Simulation summary

model native CuO_x surface (Cu₂O(100), 5.6 bridge-bonded OH per nm²) relative to an amorphous SiO₂ surface (4.1 OH per nm²), initial uptake of Mo(CO)6 with no inhibitor, gas-phase precursor at a pressure of 10 Pa by transition-state theory on r2SCAN+rVV10 (no better than guessing on published processes) (remark: this method missed its lab check on sticking probabilities; first steps on ideal surfaces, not a film's selectivity; one patch of a glass that a learned potential made; the slab has a lower form; this approach missed its lab check on selectivity) -> decades of uptake selectivity, oxidised Cu over SiO₂, at 150 °C 0.2, decades of uptake selectivity, oxidised Cu over SiO₂, at 250 °C 0.1, decades of uptake selectivity, oxidised Cu over SiO₂, at 350 °C 0.0